Simulation summary

r2SCAN meta-GGA run on a-InGaZnO₄ model prepared by cooling at 270 K/ps, 8 O atoms (those within 4 Å of the defect) at an O vacancy (charge +2; the missing O was bonded to 2 In and 1 Ga; nearest metals Ga at 1.9 Å, In at 2.4 Å, In at 2.6 Å, Ga at 3.5 Å and Ga at 3.5 Å) (remark: not checked against measurements; a learned potential made the glass; without the cell's charged background, about 0.2 eV higher per unit of positive charge) finished: site-averaged initial-state O 1s CLBE shift relative to the same sites without the defect = 0.41 eV
PBEsol on HSE06 geometries run on GeO2 on Ge(111), model's 63 O atoms bonded to two Ge in the amorphous GeO2 in a stack (remark: atoms' shifts narrowly missed their lab check; one small model of the interface) finished: mean initial-state ΔBE(O 1s) relative to the a-GeO₂ interior average = -0.04 eV, minimum O 1s binding-energy shift in the initial-state approximation, referenced to the mean line inside the amorphous GeO₂ layer = -0.49 eV, maximum initial-state O 1s XPS chemical shift, measured from the mean peak position inside the amorphous GeO₂ = 0.35 eV
PBEsol on HSE06 geometries run on HfO₂ film on the Ga-terminated GaAs(001) substrate, model's 12 O atoms bonded to four Hf in the amorphous HfO2 in a stack (remark: atoms' shifts narrowly missed their lab check; one small model of the interface) finished: mean initial-state ΔBE(O 1s) relative to the a-HfO₂ interior average = 0.20 eV, minimum O 1s binding-energy shift in the initial-state approximation, referenced to the mean line inside the amorphous HfO₂ layer = 0.02 eV, maximum initial-state O 1s XPS chemical shift, measured from the mean peak position inside the amorphous HfO₂ = 0.48 eV
r2SCAN meta-GGA run on amorphous In-Zn oxide (In:Zn = 1:2), 13 O atoms (those within 4 Å of the defect) at an O vacancy holding one H (charge +1; as H on metal; the missing O was bonded to 4 In; nearest metals In at 1.9 Å, In at 2.2 Å, In at 2.5 Å, Zn at 2.9 Å and In at 2.9 Å) (remark: not checked against measurements; a learned potential made the glass; without the cell's charged background, about 0.2 eV higher per unit of positive charge) finished: site-averaged initial-state O 1s CLBE shift relative to the same sites without the defect = 0.08 eV
r2SCAN meta-GGA run on non-crystalline In–Ga–Zn oxide with [In]:[Ga]:[Zn] = 3:1:2, 14 O atoms (those within 4 Å of the defect) at an O vacancy holding one H (charge +1; as H on metal; the missing O was bonded to 1 In and 3 Zn; nearest metals Zn at 2.0 Å, In at 2.1 Å, Zn at 2.4 Å, Zn at 2.5 Å and Zn at 3.4 Å) (remark: not checked against measurements; a learned potential made the glass; without the cell's charged background, about 0.2 eV higher per unit of positive charge) finished: site-averaged initial-state O 1s CLBE shift relative to the same sites without the defect = 0.16 eV
r2SCAN meta-GGA run on non-crystalline In–Ga–Zn oxide with [In]:[Ga]:[Zn] = 1:2:1, 16 O atoms (those within 4 Å of the defect) at an O vacancy holding one H (charge +1; as H on metal; the missing O was bonded to 1 In, 1 Ga and 1 Zn; nearest metals Ga at 1.7 Å, Zn at 1.9 Å, In at 2.9 Å, Zn at 3.5 Å and Ga at 3.5 Å) (remark: not checked against measurements; a learned potential made the glass; includes a lasting rearrangement of the glass; without the cell's charged background, about 0.2 eV higher per unit of positive charge) finished: site-averaged initial-state O 1s CLBE shift relative to the same sites without the defect = 0.05 eV
r2SCAN meta-GGA run on amorphous In-Ga-O with In:Ga = 1:5, 16 non-hydroxyl O atoms (those within 4 Å of the defect) at interstitial H (charge -1; as a hydroxyl; nearest metals Ga at 2.5 Å, Ga at 2.5 Å, Ga at 2.7 Å, Ga at 3.0 Å and Ga at 3.1 Å) (remark: not checked against measurements; a learned potential made the glass; metals trap two of the electrons, and in HSE06 such forms are almost never as stable as charge +1; includes a lasting rearrangement of the glass; without the cell's charged background, about 0.2 eV higher per unit of positive charge) finished: site-averaged initial-state O 1s CLBE shift relative to the same sites without the defect = -0.11 eV
PBEsol on HSE06 geometries run on Si(001)/nitrided SiO₂/HfO₂ stack, model's 33 O atoms bonded to three Hf in the amorphous HfO2 in a stack (remark: atoms' shifts narrowly missed their lab check; one small model of the interface; includes this model's interface dipole) finished: average initial-state O 1s core-level shift relative to the mean binding energy inside the amorphous SiO₂ on the top surface of the channel = -0.06 eV, minimum O 1s core-level binding-energy shift (initial-state approximation, referenced to the mean inside the amorphous SiO₂ layer on the upper face of the channel) = -0.62 eV, highest initial-state ΔEB(O 1s) relative to the mean EB inside the amorphous SiO₂ layer on the upper side of the channel = 0.51 eV
r2SCAN meta-GGA run on Ga₂O₃ in the amorphous state, 12 O atoms (those within 4 Å of the defect) at an O vacancy (charge 0; the missing O was bonded to 4 Ga; nearest metals Ga at 1.5 Å, Ga at 1.8 Å, Ga at 2.3 Å, Ga at 2.3 Å and Ga at 3.4 Å) (remark: not checked against measurements; a learned potential made the glass) finished: site-averaged initial-state O 1s CLBE shift relative to the same sites without the defect = 0.02 eV
r2SCAN meta-GGA run on In₂O₃ in the amorphous state, 12 O atoms (those within 4 Å of the defect) at an O vacancy (charge +2; the missing O was bonded to 3 In; nearest metals In at 2.4 Å, In at 2.6 Å, In at 2.8 Å, In at 3.8 Å and In at 3.9 Å) (remark: not checked against measurements; a learned potential made the glass; without the cell's charged background, about 0.2 eV higher per unit of positive charge) finished: site-averaged initial-state O 1s CLBE shift relative to the same sites without the defect = 0.20 eV
r2SCAN meta-GGA run on non-crystalline In–Ga–Zn oxide with [In]:[Ga]:[Zn] = 1:3:2, 96 O atoms, quenched structure 4, no defects (remark: not checked against measurements; a learned potential made the glass) finished: mean initial-state 1s binding energy of the 15 O atoms bound to 1 In and 2 Ga minus that of all O atoms = 0.04 eV, average O 1s binding energy of the 6 atoms bound to 1 In, 2 Ga and 1 Zn relative to that of all O atoms (initial-state approximation) = 0.06 eV, average O 1s binding energy of the 11 atoms bound to 1 In, 1 Ga and 1 Zn relative to that of all O atoms (initial-state approximation) = -0.26 eV, average O 1s binding energy of the 5 atoms bound to 1 In, 1 Ga and 2 Zn relative to that of all O atoms (initial-state approximation) = 0.17 eV, mean initial-state 1s binding energy of the 3 O atoms bound to 1 In and 3 Zn minus that of all O atoms = -0.31 eV
r2SCAN meta-GGA run on amorphous In-Ga-Zn oxide (In:Ga:Zn = 2:1:2), 9 non-hydroxyl O atoms (those within 4 Å of the defect) at interstitial H (charge -1; as a hydroxyl; nearest metals Zn at 2.4 Å, Zn at 2.4 Å, Zn at 2.6 Å, In at 2.9 Å and In at 3.0 Å) (remark: not checked against measurements; a learned potential made the glass; it may ionize in a larger cell; metals trap two of the electrons, and in HSE06 such forms are almost never as stable as charge +1; includes a lasting rearrangement of the glass; without the cell's charged background, about 0.2 eV higher per unit of positive charge) finished: site-averaged initial-state O 1s CLBE shift relative to the same sites without the defect = -0.09 eV